First-principles data

PBEsol+DMFT run on Fe4Pt2Pd2Ni (C2/m), (100) surface plane, slab thickness = 5.4 Å finished: largest lasting magnetic moment of any d shell in the paramagnetic regime = 2.913 Bohr magnetons, largest instantaneous d-electron local moment = 3.025 Bohr magnetons
PBEsol+DMFT run on Hf2Ti5N7 (R-3m), O substituting for N (site 1 of 4), 14.3% O finished: largest lasting magnetic moment of any d shell in the paramagnetic regime = 0.099 Bohr magnetons, largest instantaneous d-electron local moment = 1.422 Bohr magnetons
PBEsol+DMFT run on CoPtNi3Al5 (P4mm), neutral Co-on-Al antisite (site 5 of 5), 40-atom cell finished: largest lasting magnetic moment of any d shell in the paramagnetic regime = 1.485 Bohr magnetons, largest instantaneous d-electron local moment = 1.803 Bohr magnetons
PBEsol+DMFT run on Cr2InS4 (I41/amd), point defect Sn_Cr, 1/8 substitution finished: largest lasting magnetic moment of any d shell in the paramagnetic regime = 3.401 Bohr magnetons, largest instantaneous d-electron local moment = 3.600 Bohr magnetons
PBEsol+DMFT run on manganese tetraboride (Pnnm), (010) surface plane, slab thickness = 16.0 Å finished: largest lasting magnetic moment of any d shell in the paramagnetic regime = 0.461 Bohr magnetons, largest instantaneous d-electron local moment = 1.941 Bohr magnetons, QP mass enhancement = 1.731
PBEsol+DMFT run on wolframite-type indium orthovanadate (P2/c), point defect P_O (2-fold site), 3.12% P doping finished: largest lasting magnetic moment of any d shell in the paramagnetic regime = 0.946 Bohr magnetons, largest instantaneous d-electron local moment = 1.656 Bohr magnetons
PBEsol+DMFT run on Sc2I3 (C2/m), Ti substituting for Sc (4-fold site), 25% Ti finished: largest lasting magnetic moment of any d shell in the paramagnetic regime = 1.076 Bohr magnetons, largest instantaneous d-electron local moment = 1.756 Bohr magnetons
PBEsol+DMFT run on CaNi4O8 (R-3m), Cl substituting for O (site 1 of 2), 1 in 16 finished: largest lasting magnetic moment of any d shell in the paramagnetic regime = 1.775 Bohr magnetons, largest instantaneous d-electron local moment = 1.842 Bohr magnetons
PBEsol+DMFT run on Co5Ga3 (Cmmm), point defect In_Ga (8-fold site), 1/12 substitution finished: largest lasting magnetic moment of any d shell in the paramagnetic regime = 1.726 Bohr magnetons, largest instantaneous d-electron local moment = 1.924 Bohr magnetons
PBEsol+DMFT run on Fe4CoSi (P4/mmm) finished: largest lasting magnetic moment of any d shell in the paramagnetic regime = 2.402 Bohr magnetons, largest instantaneous d-electron local moment = 2.674 Bohr magnetons
PBEsol+DMFT run on MnAu3, (100) thin film, ≈8-Å-thick layer finished: largest lasting magnetic moment of any d shell in the paramagnetic regime = 4.067 Bohr magnetons, largest instantaneous d-electron local moment = 4.126 Bohr magnetons
PBEsol+DMFT run on AlSb (F-43m), V substituting for Al, 1 in 16 finished: largest lasting magnetic moment of any d shell in the paramagnetic regime = 2.504 Bohr magnetons, largest instantaneous d-electron local moment = 2.803 Bohr magnetons
PBEsol+DMFT run on Co5Ni3Ag2 (P3m1), point defect Cd_Ag (next to 6 Ag, 3 Co and 3 Ni), 25% Cd doping finished: largest lasting magnetic moment of any d shell in the paramagnetic regime = 1.386 Bohr magnetons, largest instantaneous d-electron local moment = 1.792 Bohr magnetons
PBEsol+DMFT run on Nb3MoNi2Cu2 (P4mm) finished: largest lasting magnetic moment of any d shell in the paramagnetic regime = 0.183 Bohr magnetons, largest instantaneous d-electron local moment = 1.784 Bohr magnetons, QP mass enhancement = 1.197
PBEsol+DMFT run on μ-Ta6Fe7, (10-11) surface plane, slab thickness = 4.1 Å finished: largest lasting magnetic moment of any d shell in the paramagnetic regime = 1.943 Bohr magnetons, largest instantaneous d-electron local moment = 2.441 Bohr magnetons, QP mass enhancement = 3.279
PBEsol+DMFT run on CaFeIrP2 (I-4m2) finished: largest lasting magnetic moment of any d shell in the paramagnetic regime = 0.298 Bohr magnetons, largest instantaneous d-electron local moment = 1.685 Bohr magnetons
PBEsol+DMFT run on YMnGeO5 (P-1) finished: largest lasting magnetic moment of any d shell in the paramagnetic regime = 3.903 Bohr magnetons, largest instantaneous d-electron local moment = 3.979 Bohr magnetons
PBEsol+DMFT run on Sc3RhCo2 (P4/mmm) finished: largest lasting magnetic moment of any d shell in the paramagnetic regime = 0.217 Bohr magnetons, largest instantaneous d-electron local moment = 1.412 Bohr magnetons, QP mass enhancement = 1.411
PBEsol+DMFT run on half-Heusler ZrRuSb finished: largest lasting magnetic moment of any d shell in the paramagnetic regime = 0.132 Bohr magnetons, largest instantaneous d-electron local moment = 1.453 Bohr magnetons
PBEsol+DMFT run on SrMnRhGe2, (100) thin film, approximately 8 Å thick, with Ti on the outermost Mn sites finished: largest lasting magnetic moment of any d shell in the paramagnetic regime = 3.127 Bohr magnetons, largest instantaneous d-electron local moment = 3.363 Bohr magnetons
PBEsol+DMFT run on Sc5Ti3N8 (R-3m), point defect In_Sc (site 1 of 3), 20% In doping finished: largest lasting magnetic moment of any d shell in the paramagnetic regime = 0.095 Bohr magnetons, largest instantaneous d-electron local moment = 1.375 Bohr magnetons
PBEsol+DMFT run on Ta5VCN5 (P3m1), point defect Vac_Ta^{×} (site 2 of 5), 48-atom simulation cell finished: largest lasting magnetic moment of any d shell in the paramagnetic regime = 0.096 Bohr magnetons, largest instantaneous d-electron local moment = 1.696 Bohr magnetons
PBEsol+DMFT run on VSn2TaSe8 (P2/m) finished: largest lasting magnetic moment of any d shell in the paramagnetic regime = 1.389 Bohr magnetons, largest instantaneous d-electron local moment = 2.151 Bohr magnetons, QP mass enhancement = 1.904
PBEsol+DMFT run on MgMnBi2S4Br2 (C2/m), (110) surface plane, slab thickness = 11.1 Å (remark: not the ground state) finished: largest lasting magnetic moment of any d shell in the paramagnetic regime = 4.818 Bohr magnetons, largest instantaneous d-electron local moment = 4.837 Bohr magnetons